With GGA-PBE, we obtain for V₂SSe₃ (P3m1) (at the lattice parameters of W₂SSe₃) a net magnetic moment μ of 0.3 Bohr magnetons per atom.
Calculations on LiMnAu2 (Fm-3m) (at 2 GPa) with RPBE yield a net magnetic moment μ of 1.1 Bohr magnetons per atom.
With GGA-PBEsol, we obtain for V₃NbO₈ (Cmmm) a net magnetic moment μ of 0.3 Bohr magnetons per atom.
Calculations on NiLa₂O₄ (Fmmm) (applied [110]–[001] shear of +3%) with GGA-PBE yield a net magnetic moment μ of 0.0 Bohr magnetons per atom.
With GGA-PBEsol, we obtain for Pt₃Co₅Ni₂ (P3m1) a net magnetic moment μ of 1.1 Bohr magnetons per atom.
With r²SCAN, we obtain for Ru₂LaNaO₆ (P4/mmm) (at the lattice parameters of NaLaSn₂O₆) a net magnetic moment μ of 0.4 Bohr magnetons per atom.
Calculations on Zr3Ni3C (Fd-3m) with GGA-PBE yield a net magnetic moment μ of 0.0 Bohr magnetons per atom.
With GGA-PBEsol, we obtain for 2H-CoBaO₃ (biaxially strained by +2% in the (0001) plane, cell otherwise fixed) a net magnetic moment μ of 0.2 Bohr magnetons per atom.
With r²SCAN, we obtain for Zn₄Mn (Im3̄m) (remark: not the ground state) a net magnetic moment μ of 0.0 Bohr magnetons per atom.
Calculations on C15 Co₂Zr (at the lattice parameters of ZrCr₂) with RPBE yield a net magnetic moment μ of 0.5 Bohr magnetons per atom.
With GGA-PBE, we obtain for a two-dimensional crystal of SnVS₄ a net magnetic moment μ of 0.1 Bohr magnetons per atom.
Calculations on CuMoTi (F4̄3m) (at the lattice parameters of TiMoAl) with r²SCAN yield a net magnetic moment μ of 1.0 Bohr magnetons per atom.
Calculations on NiCoIrNb (Pmmm) with LDA yield a net magnetic moment μ of 0.1 Bohr magnetons per atom.
With PBE+U, we obtain for NiLa₂GeO₆ (R3̄) a net magnetic moment μ of 0.0 Bohr magnetons per atom.
With GGA-PBE, we obtain for AlCoLa₂O₆ (P4/mmm) (pressure: 4 GPa) a net magnetic moment μ of 0.0 Bohr magnetons per atom.
Calculations on Mn₃CdSe₄ (P3m1) with optB86b-vdW+U yield a net magnetic moment μ of 1.9 Bohr magnetons per atom.